Simulation summary

[PBE] cobalt aluminide in No. 198, constrained to the CoSi lattice: average nearest-neighbour interatomic distance = 2.311 Å, average distance from the Al site to its 13 nearest neighbors = 2.549 Å
[r²SCAN] TiZr5N6 in No. 47, under biaxial strain of -2% in the (001) plane: unit cell dimension a = 3.141 Å, b = 4.452 Å, unit-cell parameter c = 9.765 Å, theoretical density = 7.150 g/cm^3, average nearest-neighbour interatomic distance = 2.219 Å, shortest center-to-vertex distance in the Zr coordination polyhedron = 2.226 Å
[HSE06@PBE] cubic perovskite YAlO3 in Pm-3m: calculated bandgap energy = 4.7 eV
[r2SCAN+D3(BJ)] Ga4Al2P3As3 in P3m1 (remark: doubtful: it includes the strain energy of another functional's geometry): formation enthalpy = -0.5 eV/atom
[MACE-MPA-0 (machine-learned potential)] AlIn5P4As2 in No. 156, under biaxial strain of -3% in the (0001) plane: V/N = 25 Å^3/atom
[PBEsol] nickel, uniaxial strain ε = +1.6% along [001]: magnetic moment per atom = 0.6 μB/atom [expt.: unstrained Ni (Fm-3m): saturation moment per atom = 0.6 μB (bulk)]
[LDA] Pb3Sb in No. 47: V/N = 28 Å^3/atom
[HSE06@PBE] MoWS2Te2 in No. 156, under biaxial strain of +4.5% in the (0001) plane: calculated minimum direct band gap = 1.519 eV
[PBE] Al2InScN4 in No. 82, under biaxial strain of -1% in the (001) plane: calculated minimum direct band gap = 2.698 eV
[r2SCAN+rVV10] Mo2W5N7 in No. 187, [0001]–[11-20] shear strain: +3%: density of electronic states g(E) within roughly 0.4 eV on either side of the Fermi level = 0.507 states/eV per atom
[r²SCAN] V3MoO8 in No. 12, under biaxial strain of +1.5% in the (001) plane: unit cell dimension a = 9.357 Å, b = 5.855 Å, unit-cell parameter c = 4.521 Å, theoretical density = 5.052 g/cm^3, average nearest-neighbour interatomic distance = 1.937 Å, shortest center-to-vertex distance in the V coordination polyhedron = 1.929 Å
[PBEsol] Hf2LaKO6 in No. 38: theoretical density = 7.686 g/cm^3, average nearest-neighbour interatomic distance = 2.176 Å, unit cell dimension a = 8.221 Å, b = 5.746 Å, unit-cell parameter c = 5.772 Å, average distance from the Hf site to its 6 nearest neighbors = 2.056 Å